Q: What does PBEsol+SOC give for Nb substituting for Si (site 2 of 4) in SiO2 in P1 (25% Nb)?
A: The net spin magnetization integrated over the cell is 0.999 μB and the maximum on-site orbital magnetic moment (absolute value) is 0.048 μB.

Q: What does AM05 give for substitutional platinum on the tantalum site in wolframite InTaO4 (25% Pt)?
A: The net spin magnetization integrated over the cell is 1 μB and the largest local spin magnetic moment μ_spin is 0.344 μB.